formula, space group, case, theory, remark, formation energy per atom [eV atom⁻¹], experiment
InGaAl4P6, P1, -, WC, doubtful: it includes the strain energy of another functional's geometry, -0.50, -
W2SnS5Te, Cm, "sheet, 1 layer", r²SCAN+rVV10, -, -0.45, -
YPtZnAl₂, I4mm, -, HSE06, doubtful: it includes the strain energy of another functional's geometry, -0.86, -
SbNS, P2₁/c, -, HSE06+D3(BJ), doubtful: it includes the strain energy of another functional's geometry, -0.08, -
TiAlPt10P2, I4/mmm, -, PBEsol, -, -0.68, -
YFe₆Si₆, P6/mmm, -, r2SCAN, -, -0.34, -
Sc2Co3Pt, R-3m, -, LDA, doubtful: it includes the strain energy of another functional's geometry, -0.60, -
Cs2TaVCl12, P2/m, -, r2SCAN, -, -1.65, -
δ-SrSiO₃, -, -, HSE06, doubtful: it includes the strain energy of another functional's geometry, -3.15, "SrSiO3 (C2/c): formation enthalpy -371.2 kcal/mol (single crystal, 298 K)"
Zr₆IrTeSe, P6̄2c, -, PBEsol, -, -0.80, -
Cu₂GeSe₂Te, Imm2, -, SCAN+rVV10, doubtful: it includes the strain energy of another functional's geometry, -0.19, -
Y4AlSe2, Cmcm, -, HSE06, doubtful: it includes the strain energy of another functional's geometry, -1.30, -